DFT results

At the r2SCAN+rVV10 level, KIn$_5$Cl$_6$ (C2/m) shows a nearest neighbours (In–Cl) of 2.90 Å and a nearest neighbours (K–Cl) of 2.98 Å. At the r2SCAN + spin-orbit coupling level, MgAs$_2$ (I4$_1$22) shows a valence spin splitting of 0.00 meV, a valence spin splitting coefficient α of 0.12 eV Å, a conduction spin splitting of 0.00 meV and a conduction spin splitting coefficient α of 0.09 eV Å. At the r2SCAN+rVV10 level, PrHIBr (P$\bar{3}$m1) shows an electron effective mass of 1.40 m_e. At the r2SCAN+rVV10 level, AgGaP$_2$Se$_6$ (P$\bar{3}$1c) shows an electrons per atom (filled shells, Ag 4d) of 9.9, a band centre from the valence band top (filled shells, Ag 4d) of -3.15 eV, an electrons per atom (filled shells, Ga 4s) of 1.1, a band centre from the valence band top (filled shells, Ga 4s) of -7.09 eV, an electrons per atom (filled shells, Ga 4p) of 1.8 and an electrons per atom (filled shells, P 3p) of 3.1. According to r²SCAN, MoFePt2 (I4/mmm) has a plasma frequency of 3.97 eV, a rms Fermi velocity of 4.02 ×10⁵ m/s, a resistivity times mean free path of 14.1 ×10⁻¹⁶ Ω m², a lowest plasma frequency of 3.94 eV, a highest plasma frequency of 4.03 eV and a resistivity times mean free path along best axis of 13.9 ×10⁻¹⁶ Ω m². According to r²SCAN, Y$_3$ScAs$_4$ (Cmmm) has a nearest neighbours (Sc–As) of 2.82 Å and a nearest neighbours (Y–As) of 2.87 Å. At the r2SCAN+rVV10 level, EuGeBr$_4$ (C2) shows an electron mass within layers of 0.54 m_e, an electron density of states mass of 0.88 m_e, an effective density of conduction states at 300 K of 2.1e+19 per cm³, a distance to the next conduction band of its spin of 0.64 eV, a distance to the conduction bottom of the other spin of 0.01 eV and a hole mass of 24 m_e. At the HSE06 level, Sr7Mn4O12 (P21/c) shows a theoretical band gap of 2.81 eV. At the r²SCAN level, TlHgPS$_4$ (P2$_1$/m) shows a r2SCAN gap without the coupling of 1.40 eV. According to r2SCAN+rVV10, C8H7F3O (P212121) has an electrons per atom (filled shells, C 2p) of 2.7, a band centre from the valence band top (filled shells, C 2p) of -4.56 eV, an electrons per atom (filled shells, H 1s) of 0.6, a band centre from the valence band top (filled shells, H 1s) of -5.40 eV, an electrons per atom (filled shells, O 2p) of 4.7 and a band centre from the valence band top (filled shells, O 2p) of -4.35 eV. According to r²SCAN, La$_3$Mg$_3$Ga$_8$ (Immm) has a reflectance (450 nm) of 61 %, a reflectance (550 nm) of 59 %, a reflectance (633 nm) of 60 % and a reflectance (650 nm) of 60 %. At the r2SCAN+rVV10 level, PtSc$_6$I$_{10}$ (P$\bar{1}$) shows a nearest neighbours (Pt–Sc) of 2.56 Å and a nearest neighbours (Sc–I) of 2.87 Å. According to r²SCAN, Ba3Mo2O6N2 (R-3m) has an electrons per atom (filled shells, N 2p) of 4.0 and a band centre from the valence band top (filled shells, N 2p) of -1.04 eV. At the r2SCAN shifted to the HSE06 gap level, SrGa$_4$O$_7$ (C2/c) shows a refractive index at 589 nm (at 16° from a) of 1.73, a refractive index at 589 nm (along b) of 1.74 and a refractive index at 589 nm (at 32° from c) of 1.75. At the r²SCAN level, MgP3O9 (Cc) shows an elastic constant (C44) of 40.6 GPa, an elastic constant (C55) of 31.7 GPa, an elastic constant (C66) of 43.8 GPa, an elastic constant (C15) of -14.4 GPa, an elastic constant (C25) of -1.9 GPa and an elastic constant (C35) of -11.9 GPa. At the r2SCAN+rVV10 level, H$_{10}$B$_2$N$_2$ (Pc) shows a mean Bader charge (N) of -1.45 e, a mean Bader charge (H) of -0.11 e and a mean Bader charge (B) of 2.00 e.